{"formula": "w-aluminium nitride", "case": "hafnium dopant on an aluminum site complexed with hydrogen in an interstitial position, charge -1, spin 1/2, about C1 symmetry, nucleus: Al with 4 N at 1.87 to 1.90 Å, 5.25 Å from the atom with the most spin", "xc": "PBEsol on HSE06 geometries", "remark": "rough, as it's sensitive to the k-mesh; the isotropic part lacks core polarization", "isotropic ²⁷Al HFCC [MHz]": 40.8, "²⁷Al dipolar hyperfine coupling b (A∥ = a_iso + 2b) [MHz]": 0.98}
{"formula": "alpha-aluminium oxide", "sg": "No. 167", "case": "magnesium dopant on an aluminum site complexed with a nitrogen dopant on an oxygen site, charge +3, spin 1/2, about C1 symmetry, nucleus: Al with 6 O at 1.79 to 2.15 Å, 2.56 Å from the atom with the most spin", "xc": "HSE", "remark": "the isotropic part lacks core polarization", "isotropic ²⁷Al HFCC [MHz]": 3.22, "²⁷Al dipolar hyperfine coupling b (A∥ = a_iso + 2b) [MHz]": 1.40}